Calculated properties

compound; space group; case; theory; remark; result
the third transition state in the aqueous cleavage of the B-N bond of B(NH2)(OH)-NHB(NH2)2 (a cluster model of boron nitride) by H3PO4; -; "3 further explicit waters, etchant at 1 mol/L, associative path; at this point: B-N breaks"; ωB97M-V/SMD//B3LYP-D4; -; "B-N Wiberg bond order (bond to the leaving group) 0.13; intrinsic atomic orbital charge on the central B 0.91 e; intrinsic atomic orbital charge on the leaving N -0.81 e"
W; Pm-3n; Mn on W's site, the lowest of the inequivalent sites; optB86b-vdW on r2SCAN geometries; not checked against measurements; solution energy (against bulk Mn) 0.22 eV
a-Al2O3 with F (reconstructed); -; recoil ejection of F from the surface, outermost F coordinated to 1 Al of the surface, one run after a 8.471 eV kick straight out along the normal, lateral cell area 1.11 nm², 0 K; r2SCAN molecular dynamics; a learned potential made the glass; "gain in potential energy (at 6 fs) 1.52 eV; gain in potential energy (at 12.91 fs) 3.35 eV; gain in potential energy (at 19.71 fs) 4.55 eV; gain in potential energy (at 29.48 fs) 5.67 eV; gain in potential energy (at 41.2 fs) 6.39 eV; gain in potential energy (at 54.76 fs) 6.85 eV"
gas-phase reaction of Ir(hfac)(CO)2 with H2O to give IrH(hfac)(OH)(CO)2; -; hfac: hexafluoroacetylacetonate; transition-state theory with Eckart tunneling on r2SCAN-D4//ωB97X-D3(BJ); "the same calculation in ωB97M-V missed its lab check on rates; may be far slower at low pressure"; "log10 of the rate constant in cm³ molecule⁻¹ s⁻¹ (100 °C, high-pressure limit) -32.0; log10 of the rate constant in cm³ molecule⁻¹ s⁻¹ (200 °C, high-pressure limit) -28.2; log10 of the rate constant in cm³ molecule⁻¹ s⁻¹ (300 °C, high-pressure limit) -25.6; log10 of the rate constant in cm³ molecule⁻¹ s⁻¹ (400 °C, high-pressure limit) -23.7"
the aqueous cleavage of the Si-Si bond of SiH(OSiH3)(SiH3)-SiH3 (a cluster model of silicon's native oxide) by F⁻ with NH4⁺; -; 3 further explicit waters, etchant at 1 mol/L, its parts already together, associative path; ωB97M-V/C-PCM//B3LYP-D4; this method missed its lab check; "Gibbs energy of the reactant complex relative to the separated reactants (25 °C) 22.5 kJ/mol; Gibbs energy of the first intermediate relative to the separated reactants (adduct, 25 °C) 26.9 kJ/mol; Gibbs energy of the second intermediate relative to the separated reactants (with the bond broken and a new group on the center, 25 °C) 61.7 kJ/mol; Gibbs energy of the third transition state relative to the separated reactants (2 H transfers, 25 °C) 74.1 kJ/mol; Gibbs energy of the product complex relative to the separated reactants (25 °C) -75.7 kJ/mol"
aqueous cleavage of the Si-H bond of SiH-H on an edge of a ten-atom cage cut from silicon and capped with H, as on a (100) face (a cluster model of silicon) by water (helped by NH3); -; plus 3 explicit H2O, etchant conc. 1 M, proceeding associatively; ωB97M-V/C-PCM//B3LYP-D4; "this method missed its lab check; the change with temperature is unreliable"; log10 of the Eyring rate per bond in s⁻¹ (80 °C, 1 mol/L of etchant) -3.6
surface reaction RuOF4_ads → RuOF3_ads + F_ads on Ru(0001) with 11.8 × 10¹⁴ cm⁻² of preadsorbed F; -; simulation cell of 1.02 nm² in the surface plane; optB88-vdW//rev-vdW-DF2; "the same calculation in rev-vdW-DF2 missed its lab check on clean surfaces' barriers; it binds differently on the clean surface"; energy of the transition state less that on the clean surface, both relative to the gas 5.21 eV
reaction 6 HfN(s) + (CH3)2NNH2(g) → 2 Hf3N4(s) + 2 CH4(g); -; -; optB88-vdW//rev-vdW-DF2; not checked against measurements; "electronic reaction energy -3.92 eV; reaction free energy with each gas at 1 bar (200 °C) -4.53 eV; reaction free energy with each gas at 1 bar (300 °C) -4.62 eV; reaction free energy with each gas at 1 bar (400 °C) -4.71 eV"
diamond cubic silicon; -; Co interstitial neighboring substitutional Zn, charge 0, spin 1/2, about Cs symmetry, nucleus: Si with 4 Si at 2.33 to 2.39 Å and 1 Co at 2.46 Å, 2.46 Å from the atom with the most spin; PBEsol on HSE06 geometries; "the ground state is unsure; may be spin-contaminated"; net spin on the atom (in its Voronoi cell) 0.004 electrons
InSb (F-43m) at a substitutional N doping level of 9.0×10²⁰ cm⁻³ (Sb-site dopant fraction x = 6.25%); -; neutral dopants in a periodic supercell, lattice constants fixed at the undoped r2SCAN+rVV10 values, without SOC; HSE06 on r2SCAN geometries; "not checked against measurements; the doped cell's gap is inverted; the doped cell is a semimetal"; "shift on doping of the lowest level into which the conduction band edge splits -0.800 eV; spectral weight of the lowest level into which the conduction band edge splits 69 %; shift on doping of the second-lowest level into which the conduction band edge splits 1.457 eV; spectral weight of the second-lowest level into which the conduction band edge splits 25 %"
reaction Rh(cyclo[CCHCHCHCH])* → Rh* + cyclo[CCHCHCHCH]* on Si-terminated MnP-type RhSi(011) (axes b < a < c) precovered with 15.2 Si per nm²; -; simulation cell of 1.58 nm² in the surface plane; harmonic transition-state theory on optB88-vdW//rev-vdW-DF2; "the same calculation in rev-vdW-DF2 missed its lab check on clean surfaces' barriers; the saddle has no imaginary mode on a rigid slab; the surface itself rearranges"; log10 of the backward rate constant in s⁻¹ (300 °C, per site at unit coverages) 5.9
amorphous Ga-Zn-O with Ga:Zn = 2:1; -; hydroxyl's O at interstitial H (charge +1); LAK with a full core hole on r2SCAN geometries; "such values missed their lab check; a learned potential made the glass; some sites include a lasting rearrangement of the glass"; "shift of the onset of the O K-edge absorption (relative to the same atom without the defect, mean over the 12 sites where it's bonded to 2 Ga) 1.69 eV; shift of the onset of the O K-edge absorption (relative to the same atom without the defect, mean over the 10 sites where it's bonded to 1 Ga and 1 Zn) 1.62 eV; shift of the onset of the O K-edge absorption (relative to the same atom without the defect, mean over the 8 sites where it's bonded to 1 Ga and 2 Zn) 2.09 eV; shift of the centroid of the O K-edge absorption (relative to the same atom without the defect, mean over 32 sites) 0.90 eV; shift of the centroid of the O K-edge absorption (relative to the same atom without the defect, lowest of 32 sites) 0.39 eV; shift of the centroid of the O K-edge absorption (relative to the same atom without the defect, highest of 32 sites) 1.38 eV"
interstitial oxygen close to the interface of SiO2 with the (11-20) face of 4H-SiC; -; d = 7.4 Å into 4H-SiC (interface 2), q = +2: 1 C + 2 Si bonded, q = -2: 4 Si bonded; HSE06; "one site in one model; this method missed its lab check"; isotropic C-13 hyperfine coupling of the atom with the most spin (charge state +1) 79.5 MHz
bare monoclinic HfO2(-111); -; "O atom (in C3H7O; bonded to C, and to Hf of the surface) of the adsorbed product of the step Ti(OiPr)4 → Ti(OiPr)3* + OiPr*, coverage 0.76 per nm²"; PBEsol ΔSCF on r2SCAN+rVV10 geometries; "its lab check passed, but had no case like this; the product may have lower forms"; "core-level O 1s binding energy (from the vacuum level of the adsorbate-free surface, calibrated to one measured line) 535.53 eV; core-level O 1s binding-energy shift (relative to the substrate's own line) -0.12 eV"
amorphous In-Ga-Zn oxide (In:Ga:Zn = 2:1:3); -; Zn atom (bonded to 4 O at 1.96 to 2.02 Å), defect-free, quenched sample 3; r2SCAN with semicore states; "such values missed their lab check; a learned potential made the glass"; quadrupole coupling C_Q of ⁶⁷Zn 22.9 MHz
N vacancy plus H close to the interface between Al2SiO5 and the (0001) face of GaN; -; Ga-face GaN(0001)/Al2SiO5, interface no. 1, 1.5 Å on the GaN side; HSE06; "one site in one model; its depth differs with its charge; this method missed its lab check"; isotropic Ga-69 hyperfine coupling of the atom with the most spin (charge state -1) 2359.7 MHz